Simulation summary

[r2SCAN+rVV10 with HSE06 band edges] trigonal CaCd2As2(0001) on top of hexagonal MoSe2(0001): valence band offset of CaCd2As2 with respect to MoSe2 = 1.09 eV, conduction band offset of CaCd2As2 with respect to MoSe2 = 0.593 eV
[r2SCAN+rVV10] CuPd(110)/M′-fergusonite-type YTaO4(010) (remark: this method failed a lab check: a work of adhesion's change between two substrates): interfacial work of separation = 0.810 J/m², work of adhesion (capped at twice the metal surface energy) = 0.815 J/m², wetting angle = 126 deg